{"compound": "tetragonal BaCa2Ti2O7", "space_group": "I4/mmm, #139", "method": "r2SCAN meta-GGA", "net magnetic moment [μB per atom]": 0.00}
{"compound": "LiGaH4", "space_group": "Cmcm", "method": "r2SCAN meta-GGA", "net magnetic moment [μB per atom]": 0.00}
{"compound": "Ra2CuTeO6", "space_group": "I4/mmm", "method": "HSE06 hybrid DFT", "net magnetic moment [μB per atom]": 0.00}
{"compound": "tetragonal ThMgSi2", "space_group": "I41/amd, #141", "method": "r2SCAN meta-GGA", "net magnetic moment [μB per atom]": 0.00}